DFT results

| Compound | Symmetry | Case | Method | Result |
|---|---|---|---|---|
| ε-Al8Fe5 | - | - | LDA | density of states N(E) averaged over approximately E_F ± 0.4 eV 0.589 states/eV per atom; spin polarization near the Fermi level -51.97 %; highest spin moment of any atom 1.696 μ_B |
| Au2Cu2Sn | I4mm, no. 107 | Cd substituting for Au (10-fold site), 1 in 10 | r2SCAN+SOC | density of states N(E) averaged over approximately E_F ± 0.4 eV 0.283 states/eV per atom |
| Ge2Pt4Sr3 | C2/m, no. 12 | K substituting for Sr (12-fold site), 1 in 9 | r2SCAN | density of states N(E) averaged over approximately E_F ± 0.4 eV 0.408 states/eV per atom |
| AgAu4Ba2Ga3 | P-4m2, no. 115 | - | MS0 | density of states N(E) averaged over approximately E_F ± 0.4 eV 0.476 states/eV per atom |
| Au4In3SbSn2 | P3m1, no. 156 | - | r2SCAN-L | density of states N(E) averaged over approximately E_F ± 0.4 eV 0.385 states/eV per atom |
| As4La8PSe3 | R-3m, no. 166 | Y substituting for La (next to 3 As and 3 Se), 1 in 16 | r2SCAN | density of states N(E) averaged over approximately E_F ± 0.4 eV 0.344 states/eV per atom |
| Al3AuY3Zn2 | P-62m, no. 189 | - | PBEsol | density of states N(E) averaged over approximately E_F ± 0.4 eV 0.505 states/eV per atom |
| Hf3Ti2N5 | I4/mmm | neutral Hf vacancy (site 2 of 2), 50-atom cell | HSE06 | density of states N(E) averaged over approximately E_F ± 0.4 eV 0.261 states/eV per atom |
| Ga2LaZr2 | I4/mmm, no. 139 | neutral antisite Ga on the La sublattice, 25-atom cell | r2SCAN | density of states N(E) averaged over approximately E_F ± 0.4 eV 1.036 states/eV per atom |
| RuB2 | Pmmn | Sb substituting for Ru, 12.5% Sb | r2SCAN | density of states N(E) averaged over approximately E_F ± 0.4 eV 0.297 states/eV per atom |
| Ga5InMg6 | C2/m, no. 12 | neutral interstitial Ga, 24-atom cell | HSE12s | density of states N(E) averaged over approximately E_F ± 0.4 eV 0.316 states/eV per atom |
| BaCoLaMg2 | P4/mmm, no. 123 | - | WC | density of states N(E) averaged over approximately E_F ± 0.4 eV 0.754 states/eV per atom |
| C4NbTaTi2 | Pmmm, no. 47 | B substituting for C (next to 2 Ta and 4 Ti), 1 in 16 | HSE06 | density of states N(E) averaged over approximately E_F ± 0.4 eV 0.214 states/eV per atom |
| Pd6SbSc | P4/mmm, no. 123 | Ga substituting for Sb, 1 in 4 | r2SCAN+SOC | density of states N(E) averaged over approximately E_F ± 0.4 eV 0.415 states/eV per atom |
| In5Ti2 | P4/mbm, no. 127 | Pd substituting for In (site 2 of 2), 1 in 20 | r2SCAN | density of states N(E) averaged over approximately E_F ± 0.4 eV 0.667 states/eV per atom |
| NiSe4Y5 | I4/m, no. 87 | - | r2SCAN | density of states N(E) averaged over approximately E_F ± 0.4 eV 0.606 states/eV per atom |